r²SCAN predicts that the mercury indium selenide HgIn2Se4 [P-42m, no. 111] has an enthalpy of formation of -0.59 eV per atom.
GGA-PBEsol gives LuPdAl2 intermetallic [Cmcm, no. 63] an enthalpy of formation of -0.79 eV per atom.
r²SCAN gives defect chalcopyrite Ga2HgSe4 [I-4, no. 82] an enthalpy of formation of -0.61 eV per atom.
r2SCAN+rVV10 predicts that Ga2Zr2SiTe [Cmcm, no. 63] has an enthalpy of formation of -0.67 eV per atom.
r²SCAN predicts that the terbium nickel germanide TbNiGe2 [Cmcm, no. 63] has an enthalpy of formation of -0.77 eV per atom.
r2SCAN+rVV10 predicts that AgK2SbCl6 [P21/c, no. 14] has an enthalpy of formation of -1.51 eV per atom.
r²SCAN predicts that the rubidium thorium fluoride Rb2ThF6 [P-62m, no. 189] has an enthalpy of formation of -3.89 eV per atom.
r²SCAN gives PaSiSe [I4/mmm, no. 139] an enthalpy of formation of -1.11 eV per atom.
Experimentally, BaBr2 (Pnma) has a formation enthalpy of -757.3 kJ/mol (298 K). r2SCAN+rVV10 gives hexagonal BaBr2 an enthalpy of formation of -2.56 eV per atom.
r2SCAN+rVV10 gives the cadmium bromide Cd3Br2 [P-3m1, no. 164] an enthalpy of formation of -0.42 eV per atom.
r2SCAN+rVV10 gives the barium iridium boride BaIr2B2 [I4/mmm, no. 139] an enthalpy of formation of -0.58 eV per atom.
r²SCAN predicts that the platinum lead silicide Pt4Pb2Si [I4/mmm, no. 139] has an enthalpy of formation of -0.45 eV per atom.
r²SCAN gives Heusler YPd2Pb [Fm-3m] an enthalpy of formation of -0.74 eV per atom.
r²SCAN gives SrZn2P2 [P-3m1] an enthalpy of formation of -0.84 eV per atom.
r²SCAN predicts that Cu5Ga intermetallic [Pmmn, no. 59] has an enthalpy of formation of -0.08 eV per atom.
r²SCAN predicts that the barium ruthenium hydride Ba2RuH6 [Fm-3m, no. 225] has an enthalpy of formation of -0.67 eV per atom.
r2SCAN+rVV10 predicts that Au2HfAl [Fm-3m] has an enthalpy of formation of -0.52 eV per atom.
r2SCAN+rVV10 gives CaSiN2 [Pbca, no. 61] an enthalpy of formation of -1.50 eV per atom.
r²SCAN predicts that La2C2Te [C2/m, no. 12] has an enthalpy of formation of -1.00 eV per atom.
r²SCAN predicts that ThNi2Sn2 intermetallic [P4/nmm, no. 129] has an enthalpy of formation of -0.52 eV per atom.
vdW-DF-cx gives SnGeO3 [R-3] an enthalpy of formation of -1.62 eV per atom.
r2SCAN+rVV10 predicts that the chromium titanium oxide CrTiO5 [P4/n, no. 85] has an enthalpy of formation of -2.39 eV per atom.
r2SCAN+rVV10 gives the beryllium aluminum sulfide BeAl2S4 [Fd-3m, no. 227] an enthalpy of formation of -1.25 eV per atom.
r2SCAN+rVV10 predicts that the lead bromide PbBr3 [P21/c, no. 14] has an enthalpy of formation of -0.74 eV per atom.